Simulation summary

hexagonal Mg(OH)Cl (P63mc, no. 186) was studied in r2SCAN+D3, where its volumetric mass density equals 2.55 g/cm^3 and its signed distance to the hull of all other phases (positive above) equals -22 meV per atom.